With r2SCAN, we obtain for the (10-10) surface of ZrNi2Si in P63/mmc (10.2 Å film) a γ_surf of 2.74 J/m^2.
With PBEsol, we obtain for an Al_Ga center in Y₂GaSnGe in P2₁/m, monoclinic (1 out of 6) an energy of substitution of 0.42 eV.
Calculations on the (010) surface of Mg5VRh6 in Cmmm (12.9 Å film) with r2SCAN yield a γ_surf of 1.53 J/m^2.
With mBEEF, we obtain for a (110)-oriented surface of MnFe₃Co in Imm2, orthorhombic (film 4.0 angstroms in thickness) (remark: doubtful) a work function Φ of 4.75 eV.
With MACE-MPA-0 (machine-learned potential), we obtain for a V_Bi⁰ center in YAuBi₂ in P4/mmm, tetragonal (32-atom supercell, referenced to the pure elements) a defect formation energy of 0.43 eV.
Calculations on the (100) surface of FePtNi2 in I4/mmm (7.3 Å film) with r2SCAN yield a work function Φ of 4.74 eV.
With PBEsol+SOC, we obtain for a (110) film of GaN (about 8 Å thick, with Sc for the outermost Ga) a calculated electronic band gap of 0.63 eV.
Calculations on ScPdCuSn in F4̄3m, cubic with r2SCAN yield a length of lattice vector a of 6.465 Å, a crystallographic density D_x of 8.203 g/cm^3, an average nearest-neighbor distance ⟨d_NN⟩ of 2.799 Å and a shortest interatomic distance of 2.799 Å.
Calculations on a B_Si center (site 1 of 6) in SnSi₆C₄Ge₃ in P1, triclinic (1 out of 18) with HSE06 yield an energy of substitution of 1.59 eV.
Calculations on Sr₂ZnNAs in P2₁/m, monoclinic with N12-SX yield a calculated electronic band gap of 1.49 eV.
Calculations on Se substituting for Sb (site 3 of 5) in In2Ga4AsSb5 in P3m1 (1 in 15) with r2SCAN yield a length of lattice vector a of 4.372 Å, a cell parameter along the c axis of 21.56 Å, an average bond length at the dopant site (4 nearest neighbors) of 2.700 Å and a lattice volume change on a per-atom basis of -0.438 %.
With r2SCAN, we obtain for LuBiO₄ in P2₁/c, monoclinic a direction-averaged hole mass m_h (harmonic mean) of 3.157 m0.
Calculations on Zn₃STe₂ in Imm2, orthorhombic with r2SCAN yield an electron effective mass m* of 0.14 m0.
Calculations on a V_Sb⁰ center in Nb₅Ga₂Sb in I4/mcm, tetragonal (32-atom supercell, referenced to the pure elements) with PBEsol yield a defect formation energy of 5.01 eV.
With TM, we obtain for MoMn₂Ga in P4/mmm, tetragonal (remark: doubtful) a density of electronic states g(E) within roughly 0.2 eV on either side of the Fermi level of 0.810 states/eV per atom, a ⟨v_F⟩ of 2.317 10⁵ m/s, a spin polarization around the Fermi energy of 41.04 % and a maximum site-projected spin moment of 2.976 μ_B.
With PBEsol, we obtain for a neutral As vacancy in Ti6AlAs2 in P31m (27-atom cell, from the pure elements) a defect formation energy of 4.24 eV.
Calculations on In₂AsBi in I4̄2d, tetragonal with SevenNet-l3i5 (machine-learned potential) yield a mean atomic volume of 34.6 Å³ per atom.
With CAM-B3LYP, we obtain for cation-ordered rock-salt Li₃NbO₄ a calculated largest E_g near the Fermi energy of 8.846 eV and a calculated gap between the highest occupied and lowest unoccupied levels of 8.846 eV.
Calculations on a P_C center (site 3 of 3) in Si₆C₅Ge in C222, orthorhombic (1 out of 20) with PET-OMat-S (machine-learned potential) yield an energy of substitution of 0.44 eV.
Calculations on YIn₆ in P4/nbm, tetragonal with HSE06 yield a density of electronic states g(E) within roughly 0.4 eV on either side of the Fermi level of 0.220 states/eV per atom.
With HSE06, we obtain for a neutral Ag interstitial in Mg2AgInS4 in Cm (32-atom cell, from the pure elements) (remark: doubtful: it includes the strain energy of another functional's geometry) a defect formation energy of 2.09 eV.
With r2SCAN, we obtain for a (100)-oriented surface of NbWGe₄ in C2/m, monoclinic (film 12.5 angstroms in thickness) a γ_surf of 1.43 J/m^2.
Calculations on a neutral H interstitial in Sc2PdGa3 in P63/mmc (36-atom cell) with r2SCAN yield a maximum change in position of a host atom of 0.120 Å.
Calculations on the (110) surface of MnGaSi in I4/mmm (8.3 Å film) with HSE06 yield a density of electronic states g(E) within roughly 0.2 eV on either side of the Fermi level of 0.298 states/eV per atom, a spin polarization around the Fermi energy of -41.56 % and a maximum site-projected spin moment of 3.791 μ_B.